Formula; Symmetry; Method; Remark; Highest Γ-point phonon frequency [cm⁻¹]
Ag₂In₂STe₃; #5; MACE-MPA-0 (machine-learned potential); without LO-TO splitting; 267